First-principles data

We ran r2SCAN on a N_i center in bcc Ta (at the global minimum of its migration energy profile) (remark: the same calculation in PBEsol missed its lab check) and found that its Ω_rel is 6.4 Å³.
We ran ωB97M-V/SMD//B3LYP-D4 on the aqueous cleavage of the Si-Si bond of SiF-Si at a corner of a ten-atom cage cut from silicon and capped with H, as on a (111) face (a cluster model of silicon) by HF (associative attack at 1 molar etchant, with 3 more water molecules included explicitly) (remark: this method missed its lab check; a lower path may exist) and found that its in vacuo electronic energy contribution to the free energy of activation at 25 °C is 81.8 kJ/mol, its solvation contribution to the Gibbs free energy of activation (implicit solvent, 25 °C) is -35.5 kJ/mol, its zero-point energy contribution to the Gibbs free energy of activation at 25 °C is 2.6 kJ/mol, its thermal contribution to the activation enthalpy (excluding zero-point energy) at 25 °C is 1.4 kJ/mol and its entropic contribution (−TΔS‡) to the Gibbs free energy of activation at 25 °C is 49.8 kJ/mol.
When Ni3Sb (space group Pmmn) ((111) top surface, current along [10-1], single crystal with fully diffuse surfaces, with the a axis shorter than b) is calculated with r2SCAN + a Boltzmann size-effect model (remark: not checked against measurements; its bulk resistivity comes from a calculation that missed its lab check), the resistivity of a 5 nm wide square wire at 295 K is 26.1 μΩ·cm, the resistivity of a 10 nm wide square wire at 295 K is 17.9 μΩ·cm and the resistivity of a 20 nm wide square wire at 295 K is 13.9 μΩ·cm.
We ran B2GP-PLYP-D3(BJ)//ωB97X-D3(BJ) on the gas-phase dissociation InMe(NEt2) → In(NEt2) + CH3 (remark: not checked against measurements) and found that its BDE at 0 K is 0.64 eV.
We ran PW6B95-D3(BJ)//ωB97X-D3(BJ) on the abstraction reaction TaF5 + SiCl3 → TaF4 + SiCl3F in the gas phase (remark: the same calculation in ωB97M-V missed its lab check on transition metals' reaction enthalpies; strong spin-orbit coupling is left out) and found that its ΔrH(298 K) is -60.0 kJ/mol.
When Mo in place of Nb at the 180° domain wall on (11-20) in R3c LiNbO3 (the Y wall, charge +1, defect at (0, 0, 0) of the non-polar parent's rhombohedral cell, one defect per 82 Å² of wall) is calculated with r2SCAN on r2SCAN+rVV10 geometries (remark: not checked against measurements; uncorrected for its images' field, which can attract the wall), the easier-direction activation barrier for a domain-wall step across the defect is 0.249 eV, the harder-direction activation barrier for a domain-wall step across the defect is 0.250 eV, the maximum cumulative energy rise as the domain wall passes the defect, easier direction is 0.269 eV and the overall energy barrier for the domain wall to pass the defect, harder direction is 0.270 eV.
When one Kr atom in amorphous SiOCN with 11 at.% H (Si40O40N18C10H14 model) is calculated with transition-state theory on r2SCAN on r2SCAN+rVV10 geometries (remark: not checked against measurements; the glass is a bond-switching model; uncertain by an order of magnitude or more; a real film may be far more permeable), the 5-cell median of log₁₀ permeability at 200 °C in the dilute limit, with permeability in mol·m/(m²·s·Pa) is -33.8 and the 5-cell median of log₁₀ permeability at 400 °C in the dilute limit, with permeability in mol·m/(m²·s·Pa) is -28.0.
We ran r2SCAN+rVV10 on an inhibitor layer of butylphosphonic acid (bound by BuPO3H2 → PC4H10O3* + H*) on AlN(0001) with 75% of the surface Al atoms bearing NH2 and 25% bearing NH3 (1.0 molecules per nm² in a 1.00 nm² surface cell) (remark: the polar slab has an unscreened field; this layer may not form) and found that its surface coverage θ from the molecules' van der Waals radii is 0.40, its maximum pinhole diameter is 5.7 angstrom and its ⟨z_top⟩ of the adsorbed molecules relative to the surface is 4.9 angstrom.
When Ca+V co-substituted AlN in the zinc blende structure (cation site fractions: Ca 33.3%, V 16.7%) (cell and ions relaxed to zero stress, single Al24Ca16V8N48 SQS cell) is calculated with PBEsol (remark: not checked against measurements), the relative energy with respect to the wurtzite phase is 31.7 meV per formula unit.
When an O atom (bonded to 3 Ga at 1.88 to 1.91 Å) in InGaZnO4 (amorphous, quench rate = 270 K/ps) (defect-free quenched configuration #2) is calculated with LAK on r2SCAN geometries (remark: such values missed their lab check; a learned potential made the glass), the NQCC C_Q for ¹⁷O is 4.86 MHz.
We ran LAK on L10 RhV (r2SCAN-relaxed structure) (remark: the lattice has imaginary phonons at 295 K in one or more functionals) and found that its mean Fermi velocity vF is 5.38 ×10⁵ m/s.
When the gas-phase dissociative electron attachment e⁻ + MoCl3(NEt2) → MoCl2(NEt2)⁻ + Cl is calculated with B2GP-PLYP-D3(BJ)//ωB97X-D3(BJ) (remark: not checked against measurements), the thermodynamic threshold (T = 0 K) is 2.38 eV.
When Mo(CO)6 adsorbed on a full inhibitor layer of trimethylamine (bound by NMe3 → C3H8N* + ½ H2; 3.4 per nm²), less one molecule per cell, on bare W(110) (1.48 nm² cell) is calculated with rev-vdW-DF2//r2SCAN+rVV10 (remark: not checked against measurements), the adsorption energy of the intact molecule, negative when bound is -0.48 eV.
When the gas-phase reaction Ga(OMe)3 + H2S → Ga(OMe)2(SH) + MeOH is calculated with CCSD(T)//PBE0-D3(BJ) (remark: not checked against measurements), the ΔH_rxn at 298 K is -34.4 kJ/mol.
When a Ge_i center in Si (total magnetic moment 1 μB for q = +1 and 0 μB for q = 0, metastable configuration at q = 0) is calculated with HSE06 (remark: one charge is never the lowest (negative U); such energies were too low in their lab check), the E_opt (vertical), electron photoionization to the conduction band from charge 0 is 0.64 eV and the photon energy of vertical emission on hole capture at charge 0, if radiative is 0.50 eV.
When the reaction Cu(CH3)* + Cl* → Cu vacancy + CuCl(CH3)(g) at a top Cu atom (originally bonded to 4 Cl) on (001) surface of CuCl2 (1.67 nm² supercell) is calculated with HSE06-D3(BJ)//r2SCAN+rVV10 (remark: not checked against measurements; a lower magnetic state may exist; a state may be metastable; an electron also moves, which the equation doesn't show; its electronic state is in doubt), the etch product desorption energy is 2.88 eV.